Computed values

a-Al2O3 with an OH site density of 7.2 sites/nm², reaction O-H* + MoCl5 → O-MoCl4* + HCl at a full inhibitor layer of butanoic acid (bound by nPrCOOH + OH* → C4H7O2* + H2O; 4.5 per nm²), less one molecule per cell,, 1.11 nm² surface unit cell, gas-phase pressure of 10 Pa
functional: transition-state theory on HSE06-D3(BJ)//r2SCAN+rVV10
remark: not checked against measurements; a surface atom is drawn up, over an unknown barrier; an unconfirmed saddle; one patch of a glass that a learned potential made; the reference layer relaxed to a lower form; the separated products may be too high; the slab has a lower form; with estimated vibrations
log10 of the site-normalised net rate (s⁻¹) at 250 °C, parallel reactions not considered: -5.2
log10 of the site-normalised net rate (s⁻¹) at 400 °C, parallel reactions not considered: -3.2
log10 of the site-normalised net rate (s⁻¹) at 550 °C, parallel reactions not considered: -2.6

hydroxylated monoclinic HfO2(-111) with 2.3×10¹⁴ cm⁻² terminal and 2.3×10¹⁴ cm⁻² bridging OH groups, reaction O-H* + HfI4 → O-HfI3* + HI (first ligand exchange), cell cross-section 1.31 nm² parallel to the surface
functional: transition-state theory on ωB97M-V//r2SCAN+rVV10
remark: r2SCAN+rVV10 missed its lab check on barriers; a higher saddle may lie on the way; a lower path may exist; other bonds change too; the products lie above the transition state
log k (base 10, s⁻¹) referenced to the adsorbed state, T = 100 °C: -3.6
log k (base 10, s⁻¹) referenced to the adsorbed state, T = 200 °C: -0.1
log k (base 10, s⁻¹) referenced to the adsorbed state, T = 300 °C: 2.2
log k (base 10, s⁻¹) referenced to the adsorbed state, T = 400 °C: 3.8

MeCpH adsorbed on Rh(111), MeCpH: 1-methylcyclopentadiene
functional: r2SCAN+rVV10//rev-vdW-DF2
remark: the same calculation in rev-vdW-DF2 missed its lab check; the slab's lower magnetic state isn't used
chemisorption or physisorption energy (negative if bound): -2.77 eV
reaction energy of formation from gaseous CH4 and gaseous H2: 4.54 eV

gas-phase dissociative electron attachment e⁻ + Si2H5(NiPr2) → SiH3SiH2NCH(CH3)2 + iPr⁻, parent molecule: (diisopropylamino)disilane
functional: B2GP-PLYP-D3(BJ)//ωB97X-D3(BJ)
remark: not checked against measurements
thermochemical threshold Eth(0 K): 3.72 eV

am-InGaZnO4, O atom (bonded to 1 In, 1 Ga and 2 Zn at 1.90 to 2.21 Å), quenched sample no. 7, free of defects
functional: LAK on r2SCAN geometries
remark: such values missed their lab check; a learned potential made the glass
¹⁷O quadrupolar coupling constant C_Q: 1.71 MHz

gaseous MoCl2(CO), name: carbonyldichloromolybdenum
functional: CCSD(T)//ωB97X-D3(BJ)
remark: not checked against measurements; a ground state's spin is unsure
VIE: 8.64 eV
adiabatic IP: 8.17 eV
EA (vertical): 2.22 eV
AEA: 2.56 eV

Mg + Sn system (two neutral atoms in free space), lowest potential curve found, separated-atom asymptote set to zero
functional: scalar-relativistic CCSD(T)
remark: not checked against measurements
pair potential V(r) at r = 0.2 Å: 10717.4 eV
pair potential V(r) at r = 0.25 Å: 6596.9 eV
pair potential V(r) at r = 0.3 Å: 4373.5 eV
pair potential V(r) at r = 0.35 Å: 3051.0 eV
pair potential V(r) at r = 0.4 Å: 2167.0 eV
pair potential V(r) at r = 0.45 Å: 1558.5 eV

zinc blende SiGe, Si-site vacancy, an ordered alloy, charge -2, spin 1, about C3v symmetry, nucleus: Ge with 3 Si at 2.41 to 2.44 Å, with the most spin, mean of 3 alike
functional: PBEsol on HSE06 geometries
remark: the ground state is unsure; the isotropic part lacks core polarization
⁷³Ge Fermi contact hyperfine interaction: -83.9 MHz
⁷³Ge dipolar hyperfine constant T (A∥ = a_iso + 2T): -4.32 MHz

alpha-quartz SiO2 (P3221), C on Si's site next to Zr on Si's site, charge 0, atom: O with 1 C at 1.36 Å and 1 Zr at 1.97 Å, 1.4 Å from the defect
functional: r2SCAN ΔSCF
remark: such values missed their lab check
O 1s core-level shift (CLS) referenced to the ideal bulk crystal: -0.51 eV
O 1s BE shift due to initial-state effects, relative to the perfect lattice: 0.10 eV
ΔEB(O 1s) due to final-state effects (vs. the pristine host): -0.61 eV

monoclinic ZrO2 (P21/c), Sn on Zr's site, charge +1, spin 1/2, about C1 symmetry, nucleus: O with 3 Zr at 2.05 to 2.22 Å, 2.65 Å from the atom with the most spin
functional: r2SCAN on HSE06 geometries
remark: in a test radical the isotropic part was over 25% off the all-electron value
isotropic hyperfine interaction with the oxygen-17 nucleus: -18.4 MHz
uniaxial hyperfine constant b of the oxygen-17 nucleus (A∥ = a + 2b): -17.7 MHz

gaseous GaCl2(dmp), name: dichloro(3-dimethylaminopropyl)gallium
functional: ωB97X-D3(BJ)
centre-to-ligand Ga–Cl distance: 2.173 angstrom
centre-to-ligand Ga–C distance: 1.972 angstrom
gallium–nitrogen distance: 2.102 angstrom
min ∠C-Ga-Cl: 117 degrees
largest carbon–gallium–chlorine bond angle: 124 degrees
C–Ga–N interatomic angle: 91 degrees

the aqueous conversion of [Al(C3H3O4)(H2O)4]²⁺ (octahedral, singlet, ligand bound by 2 carboxyl O, protonated at carboxyl O) to [Al(C3H3O4)(H2O)5]²⁺ (octahedral, singlet, ligand bound by 1 carboxyl O, protonated at carboxyl O), balanced by liquid water; ligand, in any protonation state: malonate
functional: r2SCAN-D4/SMD//B3LYP-D4 with no outer waters
remark: not checked against measurements
standard Gibbs free energy change at 25 °C: -6.9 kJ mol⁻¹